DFT results

* In₃Te₄ [R-3m]: r²SCAN+rVV10 interband ε2 (0.5 eV) 0.04, interband ε2 (0.75 eV) 12, interband ε2 (1 eV) 16, interband ε2 (1.25 eV) 7.7, interband ε2 (1.5 eV) 8.9, interband ε2 (2 eV) 13
* TaPd₆Au₅ [Cmmm]: DFT (r2SCAN) width of hyperbolic range 0.00 eV, mean interband ε2 from 800 to 2500 nm 42
* Y₅Sc [Cm]: DFT (r2SCAN) resistivity times mean free path along worst axis 29.7 ×10⁻¹⁶ Ω m², spin polarisation of current 15 %
* Hg₂IrF₈ [C2/m]: hybrid DFT (HSE06) calculated band gap 2.04 eV
* SrHgGeSe₄ [Ama2]: r²SCAN+rVV10 elastic constant (C11) 57.0 GPa, elastic constant (C12) 18.1 GPa, elastic constant (C13) 25.3 GPa, elastic constant (C22) 57.1 GPa, elastic constant (C23) 24.6 GPa, elastic constant (C33) 83.5 GPa
* Y₂Bi [Pnma]: r²SCAN+rVV10 formation energy -0.74 eV/atom
* Sc₂Pt₅Au [Pbam]: DFT (r2SCAN) resistivity times mean free path along worst axis 30.5 ×10⁻¹⁶ Ω m²
* U₂TiS₅ [Pnma]: DFT (r2SCAN) site moments (U) 2.43 μB, site moments (Ti) 0.42 μB
* Ni₃SnSe₄ [C2]: DFT (r2SCAN) plasma frequency 0.72 eV, rms Fermi velocity 1.28 ×10⁵ m/s, resistivity times mean free path 131 ×10⁻¹⁶ Ω m², lowest plasma frequency 0.66 eV, highest plasma frequency 0.79 eV, resistivity times mean free path along best axis 113 ×10⁻¹⁶ Ω m²
* CrFeAs [P-62m]: DFT (r2SCAN) magnetisation 0.31 T, spin polarisation at Fermi level 60 %
* Ag5ScSe4 [C2/m]: DFT (r2SCAN) plasma frequency 0.61 eV, rms Fermi velocity 2.59 ×10⁵ m/s, resistivity times mean free path 416 ×10⁻¹⁶ Ω m², lowest plasma frequency 0.36 eV, highest plasma frequency 0.77 eV, resistivity times mean free path along best axis 295 ×10⁻¹⁶ Ω m²
* Sr₃CoScO₆ [R-3c]: r²SCAN+U shifted to the HSE06 gap refractive index at 589 nm (across c) 1.99, refractive index at 589 nm (along c) 2.12